## PbPt in P6₃/mmc, #194
r²SCAN results
density of states N(E) averaged over approximately EF ± 0.2 eV: 0.462 states/eV per atom
⟨vF⟩: 8.383 10⁵ m/s

## PtPdSi in F-43m
r²SCAN results
density of states N(E) averaged over approximately EF ± 0.2 eV: 0.444 states/eV per atom
⟨vF⟩: 6.731 10⁵ m/s

## HfZr3C4 in Pm-3m, -1% uniaxial strain along [111]
WC results
density of states N(E) averaged over approximately EF ± 0.2 eV: 0.134 states/eV per atom

## MnTe in P6₃/mmc, #194, +3.6% equibiaxial strain in (0001)
GGA-PBEsol results
remark: doubtful
density of states N(E) averaged over approximately EF ± 0.2 eV: 0.412 states/eV per atom

## AuBiS₂ in P3m1, #156
DFT-LDA results
density of states N(E) averaged over approximately EF ± 0.2 eV: 0.259 states/eV per atom
⟨vF⟩: 5.027 10⁵ m/s

## MgCAg3 in Pm-3m
GGA-PBE results
density of states N(E) averaged over approximately EF ± 0.2 eV: 0.170 states/eV per atom

## AsBi₃Nb₂Ta₂ in C2, #5, -2% equibiaxial strain in (001)
DFT-LDA results
density of states N(E) averaged over approximately EF ± 0.2 eV: 0.262 states/eV per atom
avg. in-plane stress (+ = tension): -7.280 GPa

## gamma′-NNi₄
vdW-DF-C09 results
density of states N(E) averaged over approximately EF ± 0.2 eV: 1.586 states/eV per atom
spin polarization near EF: -43.77 %
maximum site-projected spin moment: 0.617 μ_B

## CuO₄Sn₃ in P4mm, #99, +4.5% equibiaxial strain in (100)
rev-vdW-DF2 results
density of states N(E) averaged over approximately EF ± 0.2 eV: 0.229 states/eV per atom
avg. in-plane stress (+ = tension): 2.135 GPa

## NiAs-type MoN in P6₃/mmc, #194
DFT-LDA results
density of states N(E) averaged over approximately EF ± 0.2 eV: 0.467 states/eV per atom
⟨vF⟩: 6.937 10⁵ m/s

## epsilon-Cu₃Sn in Pmmn, #59
DFT-LDA results
density of states N(E) averaged over approximately EF ± 0.2 eV: 0.257 states/eV per atom

## BaGeNi₂Sn in I4mm, #107, +3% axial strain in the [110] direction
r²SCAN results
density of states N(E) averaged over approximately EF ± 0.2 eV: 0.606 states/eV per atom